First-principles data

| Formula | Symmetry | System | Theory | Remark | Result |
|---|---|---|---|---|---|
| BaPbLuTaO$_{6}$ | R3, #146 | - | r²SCAN | - | formation energy -3.04 eV atom⁻¹ |
| Ta$_{5}$SnAs$_{4}$ | I4$_{1}$, #80 | element: Sn | a learned potential, harmonic, on a structure that the potential relaxed and DFT didn't | - | minimum optical mode frequency at Γ from a machine-learning force field (MLFF, imaginary modes negative) 83 cm^-1; MLIP highest zone-center phonon frequency without the non-analytical correction 270 cm^-1; MLIP-predicted frequency of the softest cell-doubling mode (negative for an unstable mode) 55 cm^-1; most negative phonon frequency (MLIP, 0 if no imaginary modes) 0 cm^-1; highest phonon wavenumber calculated with a machine-learning force field 275 cm^-1; MLIP-predicted mean phonon wavenumber 175 cm^-1 |
| ScSiBr | P-3m1 | - | GGA-PBE | - | theoretical bandgap 0.00 eV |
| Mn$_{3}$SeS$_{2}$ | I4/mmm, #139 | - | HSE | - | theoretical direct band gap 2.83 eV |
| alpha-LiIO$_{3}$ | - | - | r²SCAN | - | theoretical direct band gap 4.41 eV |
| YAl$_{3}$C$_{3}$ | P6$_{3}$/mmc, #194 | - | at 0 K, the Pockels tensor | - | largest component of the clamped Pockels tensor 0.00 pm/V; max. n³r^S/ε (ε parallel to the field) 0.00 pm/V; clamped n³r along the optimal direction 0.0 pm/V |
| RbCd$_{4}$As$_{3}$ | R$\bar{3}$m, #166 | - | HSE | - | theoretical bandgap 0.06 eV |
| Li$_{2}$CuNbS$_{4}$ | P3$_{1}$, #144 | - | r²SCAN | - | net magnetic moment μ 0.00 μB/atom |
| CaIn$_{2}$Te$_{4}$ | Cccm, #66 | - | r2SCAN+rVV10 | - | mass per unit volume 5.46 g cm⁻³; decomposition energy (negative if stable) 29 meV atom⁻¹; cohesive energy E$_{c}$ 3.32 eV atom⁻¹ |
| BiGeTe | P4/nmm, #129 | wavelength: 250, thickness: 10 | r²SCAN | - | smallest principal plasma frequency ħω_p 4.28 eV; ω$_{p}$,mid/ω$_{p}$,max (principal values) 1; reflectivity R(λ = 250 nm) 51 %; −ε′/ε″ (250 nm) 0.61; lightness index L* 88; CIELAB red–green component 1 |
| ZnBeBr$_{7}$Cl | C2/c, #15 | - | r2SCAN+rVV10 | without LO-TO splitting | ω$_{max}$(Γ) 606 cm^-1 |
| CsNaRhH$_{5}$ | Ama2, #40 | - | r²SCAN | - | formation energy -0.33 eV atom⁻¹ |
| Ca$_{3}$GaN | Pm$\bar{3}$m, #221 | - | r²SCAN | - | atomic volume 22.9 Å³/atom |
| SrLaON | P4/mmm | - | HSE | - | formation energy -2.02 eV atom⁻¹ |
| SnICl | Pnma, #62 | - | HSE | - | theoretical direct band gap 3.16 eV |
| CaAu3P2 | P63/mmc | - | GGA-PBEsol | - | atomic volume 21.1 Å³/atom |